When an ordered monolayer of the amine C4H11N (R-NH2 → RNH2*, R = butyl) on bare rutile TiO2(110) is calculated with r²SCAN+rVV10 on rev-vdW-DF2 geometries (remark: this kind of calculation missed its lab check; sensitive to the slab's thickness; at one density or more, not every molecule is bonded to the surface), the grafting density giving the lowest per-molecule energy (of 2.61, 3.49 and 5.23) is 2.61 molecules/nm². We ran DFT (LDA) on Y/P co-substituted Pca2₁ HfO2 (Y on 3.12% of cation sites, P on 3.12% of cation sites) (zero stress, single Hf30YPO64 SQS, homogeneous polarization switching via the tetragonal phase) (remark: not checked against measurements; probably an upper bound) and found that its ferroelectric switching barrier is 29.0 meV per formula unit. We ran PBE0-D3(BJ)/SMD//B3LYP-D4 on the aqueous cleavage of the Sn-O bond of Sn(OH)3-OSn(OH)3 (a cluster model of SnO2) by H3PO4 (4 further explicit waters, etchant at 1 mol/L, a path on which the metal first binds the new group) (remark: this method missed its lab check; no saddle was found, so a constrained structure stands in for it; includes the metal's uptake of water; the metal may hold too few waters; forms with a further bridge, which can be much lower, were left out) and found that its ΔG(isolated reactants → transition state 2) for cleavage of the Sn–O bond at 25 °C is -70.1 kJ mol⁻¹. When an In atom (bonded to 6 O; 2.50 Å from the defect) at an O vacancy with one H 4.1 Å away (charge -1; as H on metal; the missing O was bonded to 2 In and 2 Zn; the metals nearest to the vacant site are Zn at 1.6 Å, In at 1.8 Å, In at 2.5 Å, In at 3.1 Å and Zn at 3.3 Å) in a-InZnO (In:Zn = 1:1) is calculated with HSE06 on r²SCAN geometries (remark: such values missed their lab check, which had only other elements; a learned potential made the glass; metals trap two of the electrons, and in HSE06 such forms are almost never as stable as charge +1), the nuclear quadrupole interaction constant C_Q(¹¹⁵In) is 121 MHz. When the recoil ejection of HfF3 from the surface of fluorinated m-HfO2(001) (7.6 bridging F nm⁻²), further modified with 0.9 nm⁻² of O each replaced by 2 F (kick along the outward normal to the entire HfF3 group with the ligands it shares with neighbours, 4 Hf–O and 3 F–Hf surface bonds, Hf 2.30 Å beneath the top atom, cell area 1.06 nm², 0 K) is calculated with r²SCAN+rVV10 on r²SCAN geometries (remark: not checked against measurements), the rigid separation energy of neutral HfF3 from the surface (no atoms relaxed) is 16.56 eV. When Tc replacing Ga in α-GaN (charge +1, spin 1/2, about Cs symmetry, nucleus: Ga with 4 N at 1.93 to 1.97 Å, 3.26 Å from the atom with the most spin, mean of 2 alike) is calculated with r²SCAN on HSE06 geometries, the e²qQ/h for ⁶⁹Ga is 11.4 MHz and the Voronoi spin population of the atom is 0.002 electrons. When N replacing O next to Ge replacing La in hexagonal La2O3 (0 charge state, on the oxygen site with 4 lanthanum neighbors between 2.37 and 2.45 Å) is calculated with DFT-r2SCAN, the net Bader charge of one lanthanum atom located 3.8 Å from the centre of the defect is 2.11 e, the average partial charge from Bader analysis of 2 lanthanum atoms 3.9 Å away from the defect center is 2.09 e, the net Bader charge of one oxygen atom located 4.1 Å from the centre of the defect is -1.44 e, the net Bader charge of one oxygen atom located 4.3 Å from the centre of the defect is -1.40 e and the average partial charge from Bader analysis of 2 lanthanum atoms 5.6 Å away from the defect center is 2.09 e. We ran harmonic transition-state theory on RPBE//rev-vdW-DF2 on adsorbed CH3CH2OH → adsorbed CH3CH2O + adsorbed H on Rh(111) bearing 2.5 Me-amd ligands per nm² (1.57 nm² cell, Me-amd: N,N'-dimethylacetamidinate) and found that its base-10 logarithm of the per-site reverse rate constant in s⁻¹ at 300 °C and unit coverages is 7.1. We ran DFT-r2SCAN on a Ga atom (bonded to 5 O; 3.83 Å from the defect) at an O vacancy (charge +2; the missing O was bonded to 2 In, 1 Ga and 1 Zn; nearest metals Ga at 2.1 Å, In at 2.3 Å, Zn at 2.6 Å, In at 3.1 Å and Zn at 3.3 Å) in In-Ga-Zn oxide (amorphous, 1:2:1 metal atomic ratio) (remark: such values missed their lab check; a learned potential made the glass) and found that its ⁷¹Ga QCC (C_Q) is 11.2 MHz and its ηQ is 0.60. When gaseous Fe(acac)3⁺ (triplet, cation of: tris(acetylacetonato)iron) is calculated with r²SCAN-D4//ωB97X-D3(BJ) (remark: the quintet is spin-contaminated, so the true gap may differ much; a ground state's spin is unsure), the quintet-state electronic energy with respect to the triplet state is 0.95 eV. When an In atom (bonded to 6 O at 2.05 to 2.54 Å) in amorphous In-Ga oxide (In:Ga = 2:1) (defect-free, quenched sample 3) is calculated with r²SCAN with semicore states (remark: such values missed their lab check, which had only other elements; a learned potential made the glass), the nuclear quadrupole interaction constant C_Q(¹¹⁵In) is -258 MHz. When the gas-phase dissociative electron attachment e⁻ + Se(NHMe)(NEtMe) → Se(NHMe) + NEtMe⁻ is calculated with CCSD(T)//ωB97X-D3(BJ) (remark: not checked against measurements), the thermochemical threshold at 0 K is 1.32 eV. We ran CCSD(T)//ωB97X-D3(BJ) on the exchange reaction AlH(CH3)2(g) + BBr3(g) → AlH(CH3)Br(g) + BBr2CH3(g) (remark: not checked against measurements; its basis overbinds saddles with such heavy atoms, so the barrier is probably too low) and found that its ΔH‡ (298 K, singlet path, vs. separated reactants) is 4.5 kJ mol⁻¹. When Cl at a subsurface interstitial site of the N-terminated ε-phase TaN(10-11) surface (1.2 chlorine atoms per nm², in the most stable of the sites lying 2.15 to 4.3 Å under the surface) is calculated with BEEF-vdW on rescaled rev-vdW-DF2 geometries (remark: the same calculation in rev-vdW-DF2 missed its lab check on pure metals; metastable, as a structure with a displaced host atom lies lower), the chlorine incorporation energy for μ_Cl = E(HCl) − ½ E(H2) (gas-phase references, negative if exothermic) is 7.47 eV and the energy relative to the adsorbed state Cl* is 9.84 eV. We ran DFT-r2SCAN on Se replacing O in monoclinic Ga2O3 (on O bonded to 3 Ga at 1.91 Å on average, magnetization 0 μB per cell at charge +2 and 1 μB per cell at charge +1) (remark: a lower electronic state was found; one charge is never the lowest (negative U); from an extrapolated curve; such values missed their lab check) and found that its ΔE_rel at q = +1, initial geometry q = +2 is 2.17 eV. We ran r²SCAN+rVV10//rev-vdW-DF2 on the OsOF5 crystal (Pna2_1 molecular solid, Z = 4) (remark: the same calculation in rev-vdW-DF2 missed its lab check on differences between like compounds) and found that its static sublimation energy without vibrational contributions is 64.5 kJ mol⁻¹ and its molar sublimation enthalpy Δ_subH_m(298 K) is 59.4 kJ mol⁻¹. We ran r²SCAN+rVV10 on polar orthorhombic (Pca21) HfO2 with Al on 6.25% of the cation sites and Ta on 6.25% of the cation sites ((001) film at -2% biaxial strain, one quasi-random Hf28Al2Ta2O64 cell, uniform polarization reversal with the polar and spacer layers swapping roles) (remark: this method missed its lab check; real films switch at far lower fields) and found that its forward intrinsic coercive field (maximum-slope estimate from the switching path) is 18.3 MV/cm and its intrinsic coercive field from the maximum slope of the switching path, backward is 17.0 MV/cm. We ran DFT-r2SCAN on cleavage through a sheet of Mn on Ir sites in the (111) plane of Ir (Fm-3m) (3.91 Mn per nm² or 1 per 4 primitive cells of the plane, neutral cell, cut between atomic planes 2.22 Å apart, with Mn on the relaxed surface after cleaving) and found that its work function (of the face with Mn) is 5.26 eV. When a Ga atom (bonded to 4 O at 1.81 to 1.88 Å) in amorphous In-Ga oxide (In:Ga = 1:5) (defect-free, quenched sample 3) is calculated with r²SCAN with semicore states (remark: such values missed their lab check; a learned potential made the glass; the sign means little, as η is near 1), the ⁷¹Ga QCC (C_Q) is -17.0 MHz. When the reaction O-H* + InMe3 → O-InMe2* + CH4 (first ligand exchange) on β-Si3N4(0001) terminated with 6.0 OH and 6.0 NH groups per nm² (cell area 1.50 nm²) is calculated with transition-state theory on RPBE//r²SCAN+rVV10 (remark: r2SCAN+rVV10 missed its lab check on barriers), the log10 of the number of barrier crossings per second per free site from the gas at 1 Torr and 100 °C is -8.3, the log10 of the number of barrier crossings per second per free site from the gas at 1 Torr and 200 °C is -6.3, the log10 of the number of barrier crossings per second per free site from the gas at 1 Torr and 300 °C is -5.0 and the log10 of the number of barrier crossings per second per free site from the gas at 1 Torr and 400 °C is -4.1. We ran PBEsol ΔSCF on r²SCAN+rVV10 geometries on a C atom (in C2H5Zn; bonded to 2 H, C and Zn) of the adsorbed product of the step ZnEt2 → ZnEt* + Et* on pristine Cu(100) (at a coverage of 0.99/nm²) (remark: its lab check passed, but had no case like this; the product may have lower forms) and found that its EB(C 1s) (EF = 0, calibrated to one experimental line) is 283.28 eV. When the BN cluster model B(NH2)(OH)–NHB(NH2)2 undergoing B–N bond cleavage by HF (aq) (3 additional explicit water molecules, 1 M etchant, associative mechanism) is calculated with ωB97M-V/SMD//B3LYP-D4 (remark: this method missed its lab check; in ωB97M-V/SMD it lies below a neighboring minimum, so is no barrier from that side), the ΔG‡(TS2, H transfer) measured from the separated reactants at 25 °C is 10.1 kJ mol⁻¹ and the ΔG(TS3, H transfer) vs. separated reactants at 25 °C is 9.6 kJ mol⁻¹. We ran TASK on interstitial Cu near the interface of HfO2/SiO2 on Si(001) (model 2) (2.4 Å into the amorphous SiO2 from interface 3, the second interface of SiO2 with HfO2, bonded to 2 O at charge +1) (remark: one site in one model; shallow levels aren't counted) and found that its stable charge state throughout the Si band gap is 1 e. When WCl5 on an initially clean (10-10) surface of AlN (coverage 1.08 per nm², reacted: split into WCl4 (on Al and N) and Cl (on Al), 1 W-Cl bond opened) is calculated with rev-vdW-DF2//r²SCAN+rVV10 (remark: not checked against measurements; other products may be lower), the energy change on reactive adsorption of the gas-phase molecule (negative if exothermic) is -5.92 eV. We ran ωB97M-V//ωB97X-D3(BJ) on the reactant complex of the gas-phase reaction MoH2Cp2 + Si(OH)3(Si(OH)3) → MoH(Si(OH)3)Cp2 + SiH(OH)3 (singlet; second reactant: a molecular model of an oxygen vacancy, which is an Si-Si bond; surface modeled: silica) (remark: not checked against measurements) and found that its enthalpy relative to the separated reactants at 298 K is -53.0 kJ mol⁻¹. When the aqueous-phase Si-Si bond-breaking reaction of OH⁻ with SiH2-SiH2 in cyclic SiH2(SiH2)4 (a model compound for amorphous Si) (3 additional explicit water molecules, 1 M etchant, associative mechanism) is calculated with PBE0-D3(BJ)/SMD//B3LYP-D4 (remark: this method missed its lab check), the activation free energy at 25 °C (largest rise from the reactants or any earlier minimum) is 54.9 kJ mol⁻¹ and the log10 k (Eyring, per bond, k in s⁻¹, 25 °C, 1 M etchant) is 3.2. When the reaction HCOOH* → HCO* + OH* on Ru(0001) precovered with 3.1 Me-amd per nm² (1.59 nm² cell, Me-amd: N,N'-dimethylacetamidinate) is calculated with rev-vdW-DF2 (remark: this method missed its lab check on clean surfaces' barriers; it binds differently on the clean surface; the clean surface's cell may differ in width), the transition-state destabilisation relative to the clean surface, both energies referenced to the gas (positive = less stable) is 0.59 eV. When a single Ti adatom on Ti(0001) with the in-plane lattice compressed by 3% in both directions is calculated with r²SCAN+rVV10 (remark: this method missed its lab check on metal adatoms; the clean slab's structure differs between functionals), the ΔE_ads from the free atom (negative = exothermic) is -4.435 eV. We ran DFT-HSE06 on Re on Sn's site in rutile SnO2 (P42/mnm) (net spin 1 μB at charge +2 and 2 μB at charge +1) and found that its charge-state transition level (2+/+) referenced to the VBM is 1.78 eV and its charge-state transition level (2+/+) under the CBM is 1.08 eV. We ran DFT-r2SCAN on an O atom (bonded to 1 In and 2 Zn; 1.56 Å from the defect) at interstitial H (charge +1; as a hydroxyl; nearest metals Zn at 2.3 Å, Zn at 2.4 Å, In at 2.6 Å, In at 2.8 Å and In at 2.9 Å) in a-InZnO (In:Zn = 1:3) (remark: not checked against measurements; a learned potential made the glass; without the cell's charged background, about 0.2 eV higher per unit of positive charge; with the core hole its sign may differ) and found that its initial-state ΔBE(O 1s) vs. the O mean in the defect-free film is 0.38 eV and its defect-induced initial-state shift in the O 1s binding energy of the same atom is 0.62 eV. We ran rev-vdW-DF2 on an ordered monolayer of C6H6O (R-OH → RO* + ½ H2, R = phenyl) on pristine Pt(111) (3.75 molecules/nm², 1 per cell) (remark: this kind of calculation missed its lab check) and found that its adlayer thickness from the outermost atom of the uncoated surface to that of the adsorbates, disregarding hydrogen is 4.5 Å. We ran r²SCAN+rVV10 on AlN in the NaCl (B1) structure containing 4.17% strontium and 4.17% germanium on the metal sites (zero pressure, one Al44Sr2Ge2N48 SQS) (remark: the same calculation in HSE06 missed its lab check) and found that its calculated bandgap energy (counting any defect levels) is 3.19 eV.